Calculated properties

Formula	Symmetry	System	Theory	Remark	Result
Si₂Cl₆ on chlorinated m-HfO₂(1̄11) with 2.3 on-top and 6.9 bridge-bonded Cl per nm²	-	coverage 0.76 per nm², intact	r²SCAN+rVV10	-	shortest nonbonded Cl···Cl distance between adsorbate and surface 3.51 angstrom; maximum adsorption-induced Si–Si bond length change 0.034 angstrom; maximum adsorption-induced Si–Cl bond length change 0.007 angstrom
α-cristobalite SiO2(101) with 4.9 single silanols per nm²	-	reaction O-SiH2I* + H2O + H2O → O-SiH2(OH)* + HI + H2O (co-reactant's ligand exchange; following O-H* + SiH2I2 → O-SiH2I* + HI; the grafted Si is bonded to one O of the surface), 1.63 nm² cell	r²SCAN+rVV10	-	zero-point correction to the activation barrier (from an intermediate) -0.11 eV; ZPE contribution to the saddle-point energy relative to the separated reactants 0.27 eV; zero-point correction to the co-adsorption energy of both molecules before reaction 0.22 eV; change in zero-point energy from the separated reactants to the separated products -0.07 eV
the gas-phase ion-pair formation e⁻ + SiCl3(OiPr) → SiCl2(OiPr)⁺ + Cl⁻ + e⁻	-	-	PBE0-D3(BJ)//ωB97X-D3(BJ)	not checked against measurements	Eth (thermochemical, 0 K) 8.32 eV
(Zn, Si) co-doped layered hexagonal AlN with 8.33% Zn and 8.33% Si on the cation sites, layers held flat	-	clamped to the wurtzite phase's (0001) plane at +1% biaxial strain, one quasi-random Al40Zn4Si4N48 cell	PBEsol	not checked against measurements	unit-cell dimension a 3.140 angstrom; cell length c 4.408 angstrom
Σ21 (541)[-111] symmetric tilt grain boundary in fcc Ag	-	-	LAK + Landauer transport	the same calculation in r2SCAN missed its lab check	RA product 0.0996 fΩ m²; mean probability of electron backscattering at the interface 8.22 %; Landauer conductance per unit area 0.8257 ×10¹⁵ S/m²
reaction Ru(dmbd)(CO)3* → Ru(CO)3* + dmbd* on Ru(0001) precovered with 7.5 O per nm²	-	1.59 nm² cell, dmbd: 2,3-dimethylbutadiene	r²SCAN+rVV10//rev-vdW-DF2	the same calculation in rev-vdW-DF2 missed its lab check on clean surfaces' barriers; an adsorbed state may be short-lived; a lower path may have been missed; only an estimate, as no saddle converged	activation barrier relative to the adsorbed reactant 1.90 eV
an isolated pair of neutral Ti and Xe atoms	-	lowest electronic state found, head-on collision, by centre-of-mass energy	scalar-relativistic LDA	not checked against measurements	classical turning point at 1 eV 2.255 angstrom; classical turning point at 3 eV 2.047 angstrom; classical turning point at 10 eV 1.760 angstrom; classical turning point at 30 eV 1.474 angstrom; classical turning point at 100 eV 1.150 angstrom; classical turning point at 300 eV 0.873 angstrom
N adsorbed on clean Al(110), coverage 17.8 nm⁻²	-	reaction NH3(g) → N(surface) + 3/2 H2(g), 0.90 nm² cell	rev-vdW-DF2//r²SCAN+rVV10	r2SCAN+rVV10 missed its lab check; a rebuilt layer, which a real surface needn't reach	average reaction energy from zero to this coverage -1.43 eV
an O vacancy near the interface of amorphous Al2O3 on amorphous InGaZn4O7	-	0.2 Å into the amorphous InGaZn4O7 from interface 2	HISS	one site in one model; a metastable level in HSE06; the same calculation in HSE06 missed its lab check	trap energy ET − EV for the +1/0 transition, with respect to the a-InGaZn₄O₇ valence band 2.40 eV
dissociation of Al(N(CH₃)₂)3Cl* into Al(N(CH₃)₂)2Cl* and N(CH₃)₂* on Al/Co-terminated CoAl(110)	-	-	rev-vdW-DF2	this method missed its lab check; the program warned about an electronic state	activation barrier relative to the adsorbed reactant 0.40 eV
a-InGaZnO (In:Ga:Zn = 1:2:1)	-	Ga atom (bonded to 4 O; 3.17 Å from the defect) at an O vacancy holding two H (charge +2; as one H on metal and a hydroxyl; the missing O was bonded to 2 In, 1 Ga and 1 Zn; nearest metals Zn at 2.0 Å, Ga at 2.1 Å, In at 2.5 Å, In at 2.9 Å and Ga at 3.2 Å)	LAK on r²SCAN geometries	such values missed their lab check; a learned potential made the glass	NQCC C_Q for Ga-71 -21.3 MHz
Ir(111) with a quarter monolayer of O adsorbed at fcc hollows in a (2×2) pattern	-	C atom (bonded to 4 C) of intact adsorbed dicobalt hexacarbonyl tert-butylacetylene, coverage 0.98 per nm²	r²SCAN on r²SCAN+rVV10 geometries	at best metastable, as a reacted form is lower	Bader charge on C in the ground state 0.12 e; Bader charge on C in the core-hole state, including the charge of the hole -0.97 e; change in adsorbate Bader electron population from the ground state to the core-hole state (overestimates electron transfer) 0.61
amorphous In-Ga-O with In:Ga = 3:1	-	O atom (bonded to 4 In; 2.77 Å from the defect) at an O vacancy (charge 0; the missing O was bonded to 3 In; nearest metals In at 1.7 Å, In at 2.0 Å, In at 2.1 Å, In at 3.7 Å and In at 3.7 Å)	LAK on r²SCAN geometries	such values missed their lab check; a learned potential made the glass; the structure isn't a minimum in HSE06; it may ionize in a larger cell	¹⁷O quadrupole coupling C_Q (eQV_zz/h) -2.56 MHz
gaseous bis(cyclopentadienyl)magnesium (MgCp2)	-	Mg atom (bonded to 10 C), isolated molecule	r²SCAN ΔSCF on r²SCAN+rVV10 geometries	its lab check passed, but lacked some of these elements; its calibration, in a metal, may not carry over	Mg 2p3/2 BE (vs. E_vac, one-point calibration to experiment) 56.66 eV
Ta(NH)Br5 adsorbed on N-terminated ε-TaN(10-11)	-	-	rev-vdW-DF2	some starts fell apart, so it may be short-lived	minimum Ta-Ta bond length between adsorbate and surface 3.33 angstrom; shortest Br-Ta distance (adsorbate Br, surface Ta) 2.57 angstrom; shortest N-Ta distance (adsorbate N, surface Ta) 2.11 angstrom; longest tantalum-bromine bond length in the adsorbate 2.82 angstrom; Ta–N bond length in the adsorbate 2.06 angstrom; N–H bond length in the adsorbate 1.03 angstrom
NO adsorbed on TiN(111) terminated by a NH monolayer that continues the N sublattice	-	coverage 1.08 per nm², intact	r²SCAN+rVV10	an idealized termination; a bond of the surface opens	shortest adsorbate–surface O–Ti distance 1.93 angstrom; shortest adsorbate–surface N–Ti distance 1.91 angstrom; maximum adsorption-induced N–O bond length change 0.184 angstrom
MoSSe/WSe₂ heterobilayer with AbA CaC stacking (MoSSe on top, Se-Mo-S from bottom to top)	-	sites lettered from the bottom, anions in capitals, strained to a common lattice	rev-vdW-DF2	not checked against measurements; sensitive to the choice of valence shells	energy difference ΔE with respect to the AbA BcB stacking order 0.43 meV per unit cell; interlayer separation measured between the facing planes of atoms 3.197 angstrom
cubic elemental rhodium	Fm3̄m	freestanding 0.94-nm-thick (110)-oriented thin film, 7 atomic layers	PBEsol on rescaled r²SCAN geometries	functionals differ widely on its moments	Fermi-level DOS per atom 1.62 states/(eV atom)
cubic elemental silicon	Fd3̄m	(111) cleavage, cut between atomic planes 2.36 Å apart, reconstructed in a cell of 3.85 × 6.66 Å	r2SCAN	not checked against measurements	relaxed work of separation W_sep for the lowest-energy structure found with r2SCAN (both surfaces combined) 2.95 J/m2
surface reaction COOH(a) → CO₂(a) + H(a) on the Si termination of hexagonal MoSi₂(101̄1)	-	-	RPBE//rev-vdW-DF2	not checked against measurements; the surface itself rearranges	energy change of the surface reaction, each species adsorbed on its own -0.13 eV
rutile cell of 8 TiO₂ formula units in which zirconium replaces 1 of the titanium atoms	-	(110) film clamped to the lattice of MoO2, space group Cm, the ideal rutile cell's axes a ≤ b	PBEsol	not checked against measurements; for one orientation of the dopants; undoped rutile TiO2 comes out much too soft; includes local shifts around the defects	mean polar off-centring of titanium along the a axis 0.032 angstrom; b component of the average Ti polar displacement 0.032 angstrom; average c-axis polar displacement of titanium atoms 0.002 angstrom
tetragonal CaCu₂Ge₂	I4/mmm	(101) top surface, current in that plane and perpendicular to [010], single crystal with fully diffuse surfaces	r²SCAN + a Boltzmann size-effect model	not checked against measurements; its bulk resistivity comes from a calculation that missed its lab check	resistivity at 295 K for a film thickness of 5 nm 16.8 μΩ-cm; resistivity at 295 K for a film thickness of 10 nm 12.4 μΩ-cm; resistivity at 295 K for a film thickness of 20 nm 10.1 μΩ-cm
cubic molybdenum	Im3̄m	vacancy-assisted Hf migration, on Mo's site, paired with a vacancy of Mo	optB86b-vdW on r²SCAN geometries	the same calculation in r2SCAN missed its lab check on differences between solutes	intrinsic diffusion activation energy (equilibrium vacancies) 4.08 eV; extrinsic diffusion activation energy (fixed vacancy concentration) 1.18 eV
Pca2₁ Hf₀.₅Zr₀.₅O₂ with 6.25% Si on the cation sites	-	(001) film at -3% biaxial strain, one quasi-random Hf15Zr15Si2O64 cell, single domain, axis 1 the long one and 3 along the polarization as counted from fluorite	PBEsol	not checked against measurements; functionals disagree widely	d33,f (clamped film, out-of-plane) 0.01 pm/V
electron-impact fragmentation of RuI₂(CO)₃ gas into the cation RuI(CO)₃⁺ and the atomic anion I⁻	-	-	r²SCAN-D4//ωB97X-D3(BJ)	not checked against measurements	Eth (thermochemical, 0 K) 6.80 eV
CoSi2	Fm-3m	Ge on Si's site	r²SCAN + defect scattering theory	not checked against measurements	residual resistivity per atomic percent in the dilute limit 0.161 μΩ cm per at.%
Ga(NMe2)3 adsorbed on bare β-Ga2O3(010)	-	coverage 0.73 per nm², reacted: split into GaC4H12N2 (on Ga and O) and C2H6N (on Ga), 1 Ga-N bond opened	RPBE-D3//r²SCAN+rVV10	not checked against measurements; counts from the monomer, though the vapour can be largely dimers; the surface is metastable, as it has a lower form; other products may be lower	ΔE_ads, reactive, from the gas phase (exothermic < 0) -4.06 eV
hydrogen interstitial (H_i) in amorphous Ga-Zn oxide with Ga:Zn = 1:1	-	mean over samples, Fermi level at the conduction band minimum, against ½H2	HISS	a learned potential made the glass; not checked against measurements	minimum formation energy among the sites for charge +1 -0.14 eV; E_form at the most stable site (q = -1, hydride only for q = -1) -0.40 eV
Si₄₀O₄₀N₁₈C₁₀H₁₄ model of amorphous SiOCN with 11 at.% hydrogen	-	one Kr atom, at one cell's lowest site, centred 2.87 Å from the nearest atom of the undisturbed glass, closest contact Kr to H 2.88 Å	r²SCAN+rVV10	not checked against measurements; the glass is a bond-switching model	E(host + dissolved gas) − E(host) − E(free gas) -0.35 eV; vibrational zero-point contribution to the solution energy E_sol 0.01 eV
a-InGaZnO (In:Ga:Zn = 3:1:1)	-	O atom (bonded to 4 In; 3.03 Å from the defect) at an O vacancy holding two H (charge 0; as two H on metals; the missing O was bonded to 3 In; nearest metals In at 2.0 Å, In at 2.2 Å, In at 2.5 Å, Zn at 2.6 Å and In at 3.6 Å)	LAK on r²SCAN geometries	such values missed their lab check; a learned potential made the glass	¹⁷O quadrupole coupling C_Q (eQV_zz/h) -0.90 MHz
trigonal lithium metaniobate	-	Pᵢ	DD-RSH-CAM	this charge state isn't settled	distance between P and its nearest neighbor O in the +5 charge state 1.52 angstrom; distance between P and its nearest neighbor O in the +3 charge state 1.56 angstrom; distance between P and its nearest neighbor O in the +2 charge state 1.55 angstrom; distance between P and its nearest neighbor O in the -2 charge state 1.72 angstrom
an isolated pair of neutral Ca and Cu atoms	-	lowest electronic state found, spin-unrestricted	scalar-relativistic r²SCAN	-	⟨S^2⟩ at 1.8 Å separation 0.76; ⟨S^2⟩ at 2 Å separation 0.76; ⟨S^2⟩ at 2.2 Å separation 0.76